formula  space group  theory  result  measured
gallogermanate iodide sodalite (Ga₃Na₄Ge₃O₁₂I)  -  r²SCAN  gap slope with pressure 78.7 meV/GPa; computed gap slope with log volume -4.55 eV; computed least direct gap slope with log volume -4.57 eV; hydrostatic bulk modulus 57.8 GPa  -
Y₄O₁₃NH₉  P2₁  r²SCAN  gap slope with pressure -51.2 meV/GPa; computed gap slope with log volume 3.58 eV; computed least direct gap slope with log volume 3.40 eV; hydrostatic bulk modulus 69.9 GPa  -
BaCuCO₃F₂  Pbcm  r²SCAN  gap slope with pressure -9.8 meV/GPa; computed gap slope with log volume 0.67 eV; computed least direct gap slope with log volume 0.63 eV; log moment slope with log volume 0.02; hydrostatic bulk modulus 68.8 GPa  -
C₈H₄ClN₂OTl  P2₁/c  r²SCAN+rVV10  gap slope with pressure -18.1 meV/GPa; computed gap slope with log volume 0.25 eV; computed least direct gap slope with log volume 0.27 eV; hydrostatic bulk modulus 13.6 GPa  -
V₂Ca₂O₇  P1̄  r²SCAN  gap slope with pressure 12.2 meV/GPa; computed gap slope with log volume -0.84 eV; computed least direct gap slope with log volume -0.72 eV; hydrostatic bulk modulus 69.2 GPa  -
ZnBe2Se3  Cc  r²SCAN  gap slope with pressure -28.0 meV/GPa; computed gap slope with log volume 2.08 eV; computed least direct gap slope with log volume 1.87 eV; hydrostatic bulk modulus 74.3 GPa  -
C₃₆H₃₄CoN₂O₆  P1̄  r²SCAN+rVV10  gap slope with pressure -18.1 meV/GPa; computed gap slope with log volume 0.23 eV; computed least direct gap slope with log volume 0.12 eV; hydrostatic bulk modulus 12.7 GPa  -
ZrP₂Se₆  R3  r²SCAN+rVV10  gap slope with pressure -174 meV/GPa; computed gap slope with log volume 2.78 eV; computed least direct gap slope with log volume 3.23 eV; hydrostatic bulk modulus 16.0 GPa  -
CsBC₃BrF₉  P2₁3  r²SCAN  gap slope with pressure 72.5 meV/GPa; computed gap slope with log volume -0.61 eV; computed least direct gap slope with log volume -0.67 eV; hydrostatic bulk modulus 8.4 GPa  -
C15H14Cl2CuN6O2  P-1  r²SCAN+rVV10  gap slope with pressure 12.8 meV/GPa; computed gap slope with log volume -0.16 eV; computed least direct gap slope with log volume -0.40 eV; hydrostatic bulk modulus 12.4 GPa  -
Cr₃AlZn₂S₈  R3̄m  r²SCAN  gap slope with pressure -22.7 meV/GPa; computed gap slope with log volume 2.16 eV; computed least direct gap slope with log volume 2.16 eV; log moment slope with log volume 0.37; hydrostatic bulk modulus 95.4 GPa  -
Al₂SrSiS₆  C2/c  r²SCAN+rVV10  gap slope with pressure -41.8 meV/GPa; computed gap slope with log volume 1.25 eV; computed least direct gap slope with log volume 1.25 eV; hydrostatic bulk modulus 29.9 GPa  -
K₃B₆O₁₀Br  R3m  r²SCAN  gap slope with pressure 52.5 meV/GPa; computed gap slope with log volume -2.89 eV; computed least direct gap slope with log volume -2.89 eV; hydrostatic bulk modulus 55.0 GPa  -
In2SnTeO8  Cmmm  r²SCAN  gap slope with pressure 47.7 meV/GPa; computed gap slope with log volume -8.23 eV; computed least direct gap slope with log volume -8.23 eV; hydrostatic bulk modulus 172 GPa  -
C₁₀H₁₆O₂  Cc  r²SCAN+rVV10  gap slope with pressure -49.3 meV/GPa; computed gap slope with log volume 0.70 eV; computed least direct gap slope with log volume 0.66 eV; hydrostatic bulk modulus 14.2 GPa  -
cubic CsPbBr3  Pm-3m  r²SCAN+rVV10  gap slope with pressure -190 meV/GPa; computed gap slope with log volume 4.38 eV; computed least direct gap slope with log volume 4.38 eV; hydrostatic bulk modulus 23.0 GPa  CsPbBr3 (Pnma): bulk modulus 15.5 GPa
CoSbSe₃  Pnma  r²SCAN+rVV10  gap slope with pressure -50.0 meV/GPa; computed gap slope with log volume 2.38 eV; computed least direct gap slope with log volume 1.76 eV; hydrostatic bulk modulus 47.6 GPa  -
La4As2O3S6  Iba2  r²SCAN  gap slope with pressure -23.9 meV/GPa; computed gap slope with log volume 1.09 eV; computed least direct gap slope with log volume 1.03 eV; hydrostatic bulk modulus 45.6 GPa  -
YAgNiF6  P-31c  r²SCAN+U  gap slope with pressure -51.2 meV/GPa; computed gap slope with log volume 1.92 eV; computed least direct gap slope with log volume 1.92 eV; log moment slope with log volume 0.01; hydrostatic bulk modulus 37.4 GPa  -
WO₈P₂  Pnma  r²SCAN+rVV10  gap slope with pressure 38.9 meV/GPa; computed gap slope with log volume -2.14 eV; computed least direct gap slope with log volume -2.14 eV; hydrostatic bulk modulus 54.9 GPa  -
Co₃TeO₈  P6₃mc  r²SCAN+U  gap slope with pressure -21.6 meV/GPa; computed gap slope with log volume 3.24 eV; computed least direct gap slope with log volume 0.64 eV; log moment slope with log volume 2.06; hydrostatic bulk modulus 150 GPa  -
LaAsO₄  I4₁/amd  r²SCAN  gap slope with pressure 38.3 meV/GPa; computed gap slope with log volume -4.35 eV; computed least direct gap slope with log volume -5.16 eV; hydrostatic bulk modulus 113 GPa  -
C₈H₃₄Co₄N₄O₁₈P₆  P1̄  r²SCAN+rVV10  gap slope with pressure -8.8 meV/GPa; computed gap slope with log volume 0.17 eV; computed least direct gap slope with log volume 0.14 eV; log moment slope with log volume 0.01; hydrostatic bulk modulus 19.1 GPa  -
CaBa₂P₂  P2₁/c  r²SCAN+rVV10  gap slope with pressure -4.8 meV/GPa; computed gap slope with log volume 0.17 eV; computed least direct gap slope with log volume -0.09 eV; hydrostatic bulk modulus 35.9 GPa  -